| Compound | Symmetry | System | Method | Result |
|---|---|---|---|---|
| C20H38N2O8 | P-1 | - | r2SCAN+rVV10 | mean Bader charge (C) 0.51 e; mean Bader charge (H) 0.04 e; mean Bader charge (O) -1.16 e; mean Bader charge (N) -1.27 e |
| CaMo₂O₄ | Cm, monoclinic | - | HSE | calculated band gap 2.30 eV |
| VCuGaAl | Pmmm, orthorhombic | - | r²SCAN | field gradient Vzz (Al) 2.46 ×10²¹ V/m²; field gradient's asymmetry (Al) 0.53; quadrupole coupling size (Al) 8.70 MHz; highest NQR line (Al) 2.49 MHz |
| rubidium dihydrogen phosphite | P2₁/c, monoclinic | - | r²SCAN | nearest neighbours (H–O) 1.00 Å; nearest neighbours (H–P) 1.41 Å; nearest neighbours (P–O) 1.50 Å; nearest neighbours (Rb–O) 2.90 Å |
| Sc₂PtS | Cmcm, orthorhombic | - | r²SCAN | field gradient Vzz (S) 1.61 ×10²¹ V/m²; field gradient's asymmetry (S) 0.70; quadrupole coupling size (S) 2.71 MHz; highest NQR line (S) 1.46 MHz |
| Sc₅In₂Sb | I4/mcm, tetragonal | - | r²SCAN | calculated band gap with spin-orbit coupling 0.00 eV |
| Ba₂ScPd₄Sn₃ | P4̄m2, tetragonal | Sn-119 Moessbauer spectrometry | r²SCAN | mean isomer shift against CaSnO3 or SnO2 1.82 mm/s |
| InPuCl₅ | C2/c, monoclinic | - | r2SCAN+rVV10 shifted to the HSE06 gap | calculated onset above band gap 0.08 eV; onset of direct absorption at 10 per μm 1.47 eV; direct absorption at 589 nm 9.9 per μm; efficiency of an ideal solar cell 0.5 μm thick by direct absorption 30.2 % |
| Y₃RhPd₂Sn₃ | P6̄2m, hexagonal | - | r²SCAN | permittivity at 633 nm (ε1) 8.8; permittivity at 633 nm (ε2) 18 |
| FeCoPt6 | P4/mmm | - | r²SCAN | shear modulus 93.1 GPa; Young's modulus 248 GPa; Poisson ratio 0.33; density 18.3 g/cm³; hydrostatic bulk modulus 247 GPa; universal anisotropy index 0.33 |
| K2PrErS4 | P2/m | - | r2SCAN+rVV10 | mean electron effective mass 0.58 electron masses |
| Li₅CrF₈ | Cmmm, orthorhombic | - | r2SCAN+U | other spins edge below the valence band top 2.13 eV; other spins edge above the conduction band bottom 0.67 eV |
| Tl₂OsCl₄F₂ | C2/m, monoclinic | - | r2SCAN+rVV10 shifted to the HSE06 gap | refractive index at long wavelengths 2.07; electronic permittivity 4.30; refractive index at 589 nm 2.25; birefringence at long wavelengths 0.175; birefringence at 589 nm 0.385; onset of direct absorption at 1 per μm 2.13 eV |
| Hf₅Bi | Cmmm, orthorhombic | - | r²SCAN | states at Fermi level with spin-orbit coupling 1.15 per eV per atom |
| Y6IrO12 | R-3 | - | r²SCAN | elastic constant (C11) 246 GPa; elastic constant (C12) 122 GPa; elastic constant (C13) 100 GPa; elastic constant (C33) 259 GPa; elastic constant (C44) 78.5 GPa; elastic constant (C14) -4.4 GPa |
| CsGdCoO₃ | Cmcm, orthorhombic | - | r2SCAN+U | effective density of valence states at 300 K 1.1e+20 per cm³; distance to the next valence band of its spin 0.29 eV; distance to the valence top of the other spin 0.54 eV |
| Sr₂CaZn₄Ga₃ | P4̄m2, tetragonal | - | r²SCAN | states at the Fermi level 0.52 per eV per atom |
| CaSc₂Mg | P4mm, tetragonal | - | r²SCAN | formation energy 0.05 eV per atom |
| Mg₂Zn₁₁ | Pm3̄, cubic | - | r²SCAN | mean Bader basin volume (Mg) 6.5 Å³; mean Bader basin volume (Zn) 16.8 Å³ |
| L21 Fe₂VGa | - | - | r²SCAN | electrons per atom (filled shells, Fe 3d) 6.8; band centre from the Fermi level (filled shells, Fe 3d) -2.25 eV; electrons per atom (filled shells, V 3d) 4.0; band centre from the Fermi level (filled shells, V 3d) -1.92 eV; electrons per atom (filled shells, Ga 4s) 1.2; band centre from the Fermi level (filled shells, Ga 4s) -7.73 eV |
| 15R-barium manganite | - | - | r2SCAN+U | electron density of states mass 8.3 m_e; effective density of conduction states at 300 K 6e+20 per cm³; distance to the next conduction band of its spin 0.00 eV; hole mass 4.7 m_e; hole density of states mass 3.4 m_e; effective density of valence states at 300 K 1.6e+20 per cm³ |
| Rb₃ZnSn₄ | Pmmn, orthorhombic | - | r²SCAN | formation energy -0.27 eV per atom |
| CsTl2F7 | Cmmm | - | r²SCAN | field gradient Vzz (Cs) 7.26 ×10²¹ V/m²; field gradient's asymmetry (Cs) 1; quadrupole coupling size (Cs) 0.602 MHz; highest NQR line (Cs) 0.115 MHz; field gradient Vzz (Tl) -8.94 ×10²¹ V/m²; field gradient's asymmetry (Tl) 0.72 |
| CrSn2F6 | C2/c | - | HSE | sizes of the largest moments within atomic spheres (Cr) 3.14 μB |